First-principles data

LAK on r2SCAN geometries run on amorphous mixed oxide of indium, gallium and zinc in the atomic proportions 2:3:1, O atom (bonded to 1 In, 1 Ga and 1 Zn at 1.82 to 2.07 Å), undefected host, quenched structure no. 4 (remark: such values missed their lab check; a learned potential made the glass; the sign means little, as η is near 1) finished: ¹⁷O quadrupole coupling constant (C_Q) = -5.14 MHz
r2SCAN meta-GGA run on amorphous In-Ga-Zn oxide (In:Ga:Zn = 5:1:3), O atom (bonded to 2 In and 1 Ga; 2.88 Å from the defect) at an O vacancy (charge 0; the missing O was bonded to 2 In, 1 Ga and 1 Zn; nearest metals In at 1.7 Å, In at 1.9 Å, Zn at 2.6 Å, Ga at 3.2 Å and Ga at 3.3 Å) (remark: such values missed their lab check; a learned potential made the glass) finished: ¹⁷O quadrupole coupling constant (C_Q) = 5.10 MHz, electric field gradient asymmetry parameter = 0.25
r2SCAN meta-GGA run on amorphous ternary oxide containing indium and gallium in a mole ratio of 2 to 1, O atom (bonded to 2 In and 1 Ga; 3.18 Å from the defect) at interstitial H (charge -1; as H on metal; nearest metals In at 1.8 Å, In at 2.3 Å, Ga at 2.5 Å, In at 3.2 Å and Ga at 3.5 Å) (remark: such values missed their lab check; a learned potential made the glass; usually not the lowest form at this charge) finished: ¹⁷O quadrupole coupling constant (C_Q) = 4.50 MHz, electric field gradient asymmetry parameter = 0.44
LAK on r2SCAN geometries run on amorphous ternary oxide containing gallium and zinc in a mole ratio of 1 to 2, O atom (bonded to 1 Ga and 3 Zn; 3.28 Å from the defect) at an O vacancy (charge +2; the missing O was bonded to 1 Ga and 3 Zn; nearest metals Ga at 2.1 Å, Zn at 2.4 Å, Zn at 2.4 Å, Zn at 2.6 Å and Zn at 3.3 Å) (remark: such values missed their lab check; a learned potential made the glass; includes a lasting rearrangement of the glass) finished: ¹⁷O quadrupole coupling constant (C_Q) = -2.11 MHz
HSE06 on r2SCAN geometries run on amorphous In-Ga-Zn oxide (In:Ga:Zn = 1:1:2), O atom (bonded to 1 In, 1 Ga and 1 Zn; 3.25 Å from the defect) at interstitial H (charge -1; as a hydroxyl; nearest metals Ga at 2.3 Å, Zn at 2.4 Å, In at 3.0 Å, Ga at 3.1 Å and In at 3.1 Å) (remark: such values missed their lab check; a learned potential made the glass; it may ionize in a larger cell; metals trap two of the electrons, and in HSE06 such forms are almost never as stable as charge +1) finished: ¹⁷O quadrupole coupling constant (C_Q) = 4.40 MHz
LAK on r2SCAN geometries run on amorphous ternary oxide containing indium and gallium in a mole ratio of 1 to 5, O atom (bonded to 1 In and 2 Ga at 1.83 to 2.13 Å), undefected host, quenched structure no. 5 (remark: such values missed their lab check; a learned potential made the glass) finished: ¹⁷O quadrupole coupling constant (C_Q) = 4.72 MHz
LAK on r2SCAN geometries run on amorphous ternary oxide containing gallium and zinc in a mole ratio of 1 to 1, O atom (bonded to 1 Ga and 3 Zn; 3.03 Å from the defect) at interstitial H (charge +1; as a hydroxyl; nearest metals Ga at 2.4 Å, Ga at 2.5 Å, Zn at 2.8 Å, Zn at 2.8 Å and Ga at 3.0 Å) (remark: such values missed their lab check; a learned potential made the glass) finished: ¹⁷O quadrupole coupling constant (C_Q) = -2.77 MHz
r2SCAN with semicore states run on amorphous mixed oxide of indium, gallium and zinc in the atomic proportions 3:2:1, O atom (bonded to 2 In and 1 Ga at 1.88 to 2.11 Å), undefected host, quenched structure no. 7 (remark: such values missed their lab check; a learned potential made the glass) finished: ¹⁷O quadrupole coupling constant (C_Q) = 5.02 MHz
LAK on r2SCAN geometries run on amorphous ternary oxide containing indium and zinc in a mole ratio of 1 to 3, O atom (of a hydroxyl; neighbours Zn at 1.94 Å (which has 4 O), Zn at 2.14 Å (5 O), In at 2.45 Å (4 O); H at 0.977 Å; 0.98 Å from the defect) at interstitial H (charge -1; as a hydroxyl; nearest metals Zn at 2.4 Å, Zn at 2.9 Å, In at 2.9 Å, Zn at 2.9 Å and In at 3.0 Å) (remark: such values missed their lab check; a learned potential made the glass; it may ionize in a larger cell; metals trap two of the electrons, and in HSE06 such forms are almost never as stable as charge +1; includes a lasting rearrangement of the glass) finished: ¹⁷O quadrupole coupling constant (C_Q) = -6.04 MHz, electric field gradient asymmetry parameter = 0.29
HSE06 on r2SCAN geometries run on amorphous Ga-Zn oxide (Ga:Zn = 2:1), O atom (bonded to 2 Ga and 1 Zn; 3.17 Å from the defect) at an O vacancy (charge 0; the missing O was bonded to 2 Ga and 1 Zn; nearest metals Ga at 1.4 Å, Zn at 1.7 Å, Ga at 1.8 Å, Zn at 3.3 Å and Ga at 3.5 Å) (remark: such values missed their lab check; a learned potential made the glass) finished: ¹⁷O quadrupole coupling constant (C_Q) = 4.81 MHz
LAK on r2SCAN geometries run on amorphous mixed oxide of indium, gallium and zinc in the atomic proportions 2:1:3, O atom (bonded to 1 In, 1 Ga and 2 Zn; 2.89 Å from the defect) at an O vacancy holding one H (charge +1; as H on metal; the missing O was bonded to 3 In and 1 Zn; nearest metals In at 2.0 Å, Zn at 2.3 Å, In at 2.4 Å, In at 2.5 Å and Zn at 2.8 Å) (remark: such values missed their lab check; a learned potential made the glass) finished: ¹⁷O quadrupole coupling constant (C_Q) = -2.23 MHz
HSE06 on r2SCAN geometries run on amorphous ternary oxide containing indium and gallium in a mole ratio of 1 to 2, O atom (bonded to 2 In and 1 Ga; 3.77 Å from the defect) at an O vacancy (charge 0; the missing O was bonded to 2 In and 1 Ga; nearest metals In at 1.8 Å, Ga at 1.8 Å, In at 2.5 Å, Ga at 3.6 Å and Ga at 3.6 Å) (remark: such values missed their lab check; a learned potential made the glass) finished: ¹⁷O quadrupole coupling constant (C_Q) = 4.50 MHz
HSE06 on r2SCAN geometries run on amorphous ternary oxide containing gallium and zinc in a mole ratio of 1 to 5, O atom (bonded to 1 Ga and 3 Zn; 2.71 Å from the defect) at an O vacancy holding one H (charge +1; as H on metal; the missing O was bonded to 4 Zn; nearest metals Zn at 1.9 Å, Zn at 2.0 Å, Zn at 2.0 Å, Zn at 2.4 Å and Zn at 3.1 Å) (remark: such values missed their lab check; a learned potential made the glass) finished: ¹⁷O quadrupole coupling constant (C_Q) = 2.52 MHz
r2SCAN with semicore states run on amorphous-phase In2O3, O atom (bonded to 4 In at 2.17 to 2.32 Å), undefected host, quenched structure no. 5 (remark: such values missed their lab check; a learned potential made the glass) finished: ¹⁷O quadrupole coupling constant (C_Q) = 1.86 MHz
LAK on r2SCAN geometries run on amorphous mixed oxide of indium, gallium and zinc in the atomic proportions 1:1:4, O atom (bonded to 3 Zn; 2.98 Å from the defect) at an O vacancy with one H 2.9 Å away (charge -1; as H on metal; the missing O was bonded to 4 Zn; the metals nearest to the vacant site are Zn at 1.1 Å, Zn at 1.6 Å, Zn at 2.2 Å, Zn at 3.2 Å and Zn at 3.3 Å) (remark: such values missed their lab check; a learned potential made the glass; metals trap two of the electrons, and in HSE06 such forms are almost never as stable as charge +1; includes a lasting rearrangement of the glass) finished: ¹⁷O quadrupole coupling constant (C_Q) = 4.03 MHz
HSE06 on r2SCAN geometries run on amorphous mixed oxide of indium, gallium and zinc in the atomic proportions 1:4:1, O atom (bonded to 3 Ga and 1 Zn; 2.83 Å from the defect) at an O vacancy holding one H (charge -1; as H on metal; the missing O was bonded to 1 In, 1 Ga and 1 Zn; nearest metals Zn at 2.2 Å, Ga at 2.2 Å, In at 2.5 Å, Ga at 2.8 Å and Zn at 3.1 Å) (remark: such values missed their lab check; a learned potential made the glass; it may ionize in a larger cell; metals trap two of the electrons, and in HSE06 such forms are almost never as stable as charge +1; the sign means little, as η is near 1) finished: ¹⁷O quadrupole coupling constant (C_Q) = 3.22 MHz
HSE06 on r2SCAN geometries run on amorphous ternary oxide containing indium and zinc in a mole ratio of 2 to 1, O atom (bonded to 2 In and 1 Zn; 3.17 Å from the defect) at interstitial H (charge -1; as H on metal; nearest metals Zn at 1.7 Å, In at 2.1 Å, In at 3.0 Å, Zn at 3.3 Å and In at 3.9 Å) (remark: such values missed their lab check; a learned potential made the glass; usually not the lowest form at this charge) finished: ¹⁷O quadrupole coupling constant (C_Q) = 5.78 MHz
HSE06 on r2SCAN geometries run on amorphous-phase Ga2O3, O atom (bonded to 3 Ga; 2.92 Å from the defect) at an O vacancy holding one H (charge -1; as H on metal; the missing O was bonded to 3 Ga; nearest metals Ga at 1.5 Å, Ga at 1.8 Å, Ga at 2.2 Å, Ga at 3.3 Å and Ga at 3.4 Å) (remark: such values missed their lab check; a learned potential made the glass; metals trap two of the electrons) finished: ¹⁷O quadrupole coupling constant (C_Q) = 6.08 MHz
r2SCAN meta-GGA run on amorphous mixed oxide of indium, gallium and zinc in the atomic proportions 10:1:1, O atom (bonded to 4 In; 3.23 Å from the defect) at an O vacancy (charge +2; the missing O was bonded to 3 In and 1 Ga; nearest metals Ga at 2.0 Å, In at 2.3 Å, In at 2.4 Å, In at 2.9 Å and In at 3.5 Å) (remark: such values missed their lab check; a learned potential made the glass; includes a lasting rearrangement of the glass) finished: ¹⁷O quadrupole coupling constant (C_Q) = 2.49 MHz, electric field gradient asymmetry parameter = 0.65
HSE06 on r2SCAN geometries run on amorphous ternary oxide containing indium and zinc in a mole ratio of 5 to 1, O atom (bonded to 4 In; 3.26 Å from the defect) at an O vacancy (charge 0; the missing O was bonded to 3 In; nearest metals In at 2.3 Å, In at 2.3 Å, In at 2.4 Å, In at 2.8 Å and In at 3.2 Å) (remark: such values missed their lab check; a learned potential made the glass) finished: ¹⁷O quadrupole coupling constant (C_Q) = 2.01 MHz
r2SCAN meta-GGA run on amorphous mixed oxide of indium, gallium and zinc in the atomic proportions 3:1:1, O atom (bonded to 2 In, 1 Ga and 1 Zn; to 2 In and 1 Zn without the defect; 2.47 Å from the defect) at an O vacancy with one H 2.8 Å away (charge -1; as H on metal; the missing O was bonded to 3 In; the metals nearest to the vacant site are In at 1.6 Å, In at 1.8 Å, In at 2.3 Å, In at 3.2 Å and Ga at 3.6 Å) (remark: such values missed their lab check; a learned potential made the glass; it may ionize in a larger cell; metals trap two of the electrons, and in HSE06 such forms are almost never as stable as charge +1) finished: ¹⁷O quadrupole coupling constant (C_Q) = -2.75 MHz, electric field gradient asymmetry parameter = 0.71
r2SCAN with semicore states run on amorphous mixed oxide of indium, gallium and zinc in the atomic proportions 5:1:6, O atom (bonded to 2 In and 2 Zn at 2.00 to 2.10 Å), undefected host, quenched structure no. 5 (remark: such values missed their lab check; a learned potential made the glass) finished: ¹⁷O quadrupole coupling constant (C_Q) = 3.05 MHz
r2SCAN meta-GGA run on non-crystalline InGaZnO4 formed by cooling at 3 kelvin per picosecond, O atom (bonded to 3 In and 1 Zn; 3.22 Å from the defect) at interstitial H (charge +1; as a hydroxyl; nearest metals Ga at 2.5 Å, In at 2.7 Å, Ga at 2.9 Å, In at 3.1 Å and Zn at 3.1 Å) (remark: such values missed their lab check; a learned potential made the glass) finished: ¹⁷O quadrupole coupling constant (C_Q) = -1.47 MHz, electric field gradient asymmetry parameter = 0.53
r2SCAN meta-GGA run on amorphous Ga-Zn oxide (Ga:Zn = 5:1), O atom (bonded to 3 Ga; 3.82 Å from the defect) at interstitial H (charge -1; as a hydroxyl; nearest metals Ga at 2.4 Å, Zn at 2.5 Å, Zn at 2.5 Å, Ga at 2.6 Å and Ga at 2.7 Å) (remark: such values missed their lab check; a learned potential made the glass; metals trap two of the electrons; includes a lasting rearrangement of the glass) finished: ¹⁷O quadrupole coupling constant (C_Q) = 5.30 MHz, electric field gradient asymmetry parameter = 0.60
LAK on r2SCAN geometries run on amorphous In-Zn oxide (In:Zn = 1:5), O atom (bonded to 2 In and 2 Zn; 2.86 Å from the defect) at an O vacancy (charge +2; the missing O was bonded to 4 Zn; nearest metals Zn at 2.2 Å, Zn at 2.2 Å, Zn at 2.3 Å, Zn at 2.6 Å and In at 2.9 Å) (remark: such values missed their lab check; a learned potential made the glass) finished: ¹⁷O quadrupole coupling constant (C_Q) = 3.72 MHz
r2SCAN meta-GGA run on amorphous ternary oxide containing indium and gallium in a mole ratio of 1 to 1, O atom (bonded to 2 In and 1 Ga; 2.84 Å from the defect) at an O vacancy (charge +2; the missing O was bonded to 2 In and 1 Ga; nearest metals In at 1.9 Å, In at 2.3 Å, Ga at 2.6 Å, Ga at 3.1 Å and In at 3.2 Å) (remark: such values missed their lab check; a learned potential made the glass) finished: ¹⁷O quadrupole coupling constant (C_Q) = 4.13 MHz, electric field gradient asymmetry parameter = 0.23
LAK on r2SCAN geometries run on amorphous ternary oxide containing indium and zinc in a mole ratio of 1 to 1, O atom (bonded to 3 In and 1 Zn; 3.12 Å from the defect) at interstitial H (charge +1; as a hydroxyl; nearest metals Zn at 2.2 Å, In at 2.6 Å, In at 2.7 Å, In at 2.7 Å and In at 2.9 Å) (remark: such values missed their lab check; a learned potential made the glass) finished: ¹⁷O quadrupole coupling constant (C_Q) = -1.63 MHz
HSE06 on r2SCAN geometries run on amorphous mixed oxide of indium, gallium and zinc in the atomic proportions 1:3:6, O atom (bonded to 2 In and 2 Zn; 2.54 Å from the defect) at an O vacancy holding two H (charge +2; as one H on metal and a hydroxyl; the missing O was bonded to 3 In and 1 Zn; nearest metals In at 2.2 Å, In at 2.4 Å, Zn at 2.5 Å, In at 3.1 Å and In at 3.2 Å) (remark: such values missed their lab check; a learned potential made the glass) finished: ¹⁷O quadrupole coupling constant (C_Q) = -2.63 MHz
HSE06 on r2SCAN geometries run on amorphous mixed oxide of indium, gallium and zinc in the atomic proportions 4:1:1, O atom (bonded to 2 In and 1 Zn; 3.52 Å from the defect) at interstitial H (charge -1; as H on metal; nearest metals Ga at 1.6 Å, In at 2.0 Å, In at 3.1 Å, In at 3.3 Å and In at 3.4 Å) (remark: such values missed their lab check; a learned potential made the glass; usually not the lowest form at this charge; includes a lasting rearrangement of the glass) finished: ¹⁷O quadrupole coupling constant (C_Q) = 5.56 MHz
HSE06 on r2SCAN geometries run on amorphous In-Ga-Zn oxide (In:Ga:Zn = 1:3:2), O atom (bonded to 1 In, 1 Ga and 1 Zn; 3.08 Å from the defect) at interstitial H (charge -1; as a hydroxyl; nearest metals Zn at 2.4 Å, Zn at 2.4 Å, Zn at 2.4 Å, Ga at 2.6 Å and In at 2.7 Å) (remark: such values missed their lab check; a learned potential made the glass; metals trap two of the electrons, and in HSE06 such forms are almost never as stable as charge +1; includes a lasting rearrangement of the glass) finished: ¹⁷O quadrupole coupling constant (C_Q) = 4.65 MHz